DFT results

Au6P3Te2Se (space group Cm) by DFT-r2SCAN -> lowest optical phonon at the zone centre (negative if imaginary) -33.36 cm⁻¹
NiPt2Fe (space group No. 123), -0.75% axial strain in the [001] direction by HSEsol -> lowest optical phonon at the zone centre (negative if imaginary) 110.7 cm⁻¹
Cd3Sr2O5 (space group No. 71), lattice fixed to that of Sr2Zn3O5 by PET-OMat-S (machine-learned potential) -> lowest optical phonon at the zone centre (negative if imaginary) -208.4 cm⁻¹
PtSSe (space group No. 12), +2.4% biaxial strain parallel to (100) by r2SCAN+D3(BJ) -> lowest optical phonon at the zone centre (negative if imaginary) 99.06 cm⁻¹
VAgBaNaSe4 (space group No. 82) by PET-OMat-S (machine-learned potential) -> lowest optical phonon at the zone centre (negative if imaginary) 30.10 cm⁻¹
C15 Cr2Nb, +1.5% biaxial strain parallel to (001) by BEEF-vdW -> lowest optical phonon at the zone centre (negative if imaginary) 182.7 cm⁻¹
GaLaSi (space group No. 109) by DFT-PBEsol -> lowest optical phonon at the zone centre (negative if imaginary) 63.64 cm⁻¹
Mg4Ag3In (space group P4/mmm) by DFT-HSE06 -> lowest optical phonon at the zone centre (negative if imaginary) 64.61 cm⁻¹
CsFr3Br4Cl4 (space group No. 38) by DFT-HSE06 -> lowest optical phonon at the zone centre (negative if imaginary) 18.55 cm⁻¹
orthorhombic VInO4, +0.75% biaxial strain parallel to (100) by DFT-PBEsol -> lowest optical phonon at the zone centre (negative if imaginary) 102.6 cm⁻¹, mean electronic relative permittivity 4.148, long-wavelength refractive index (mean over directions) 2.037
ordered In0.4Ga0.6P0.8Sb0.2 (space group No. 160), +0.8% biaxial strain parallel to (0001) by SOGGA -> lowest optical phonon at the zone centre (negative if imaginary) 36.77 cm⁻¹
TiSi (space group P4/mmm), on the lattice of TiAl by GAM -> lowest optical phonon at the zone centre (negative if imaginary) 235.3 cm⁻¹
tetragonal perovskite HfSrO3, +2% biaxial strain parallel to (001) by DFT-r2SCAN -> lowest optical phonon at the zone centre (negative if imaginary) -100.5 cm⁻¹, mean electronic relative permittivity 4.067, long-wavelength refractive index (mean over directions) 2.017, birefringence (extraordinary less ordinary index) 0.028
Cu2Ni (space group No. 139), -0.8% axial strain in the [110] direction by DFT-PBEsol -> lowest optical phonon at the zone centre (negative if imaginary) 161.8 cm⁻¹
ScNi2B2 (space group C2/c) by MACE-MPA-0 (machine-learned potential) -> lowest optical phonon at the zone centre (negative if imaginary) 115.7 cm⁻¹
In2O3 (space group No. 12), -1.5% axial strain in the [100] direction by DFT-HSE06 -> lowest optical phonon at the zone centre (negative if imaginary) 57.11 cm⁻¹